1. RhAsSe in P213, no. 198: r²SCAN (remark: without LO-TO splitting) top zone-centre optical mode 274 1/cm
2. rhenium diboride in R-3m, no. 166, -0.8% (10-10) biaxial strain: r²SCAN (remark: without LO-TO splitting) top zone-centre optical mode 896 1/cm